Simulation summary

PBEsol+SOC gives Tl2MnSnTe4 in I-42m (-2% biaxial strain in the (001) plane) a magnetization M of 0.00 μB/atom.
PBEsol gives Ti3Pt in Cmcm (on the lattice of Hf3Pt) a B0 of 47 GPa.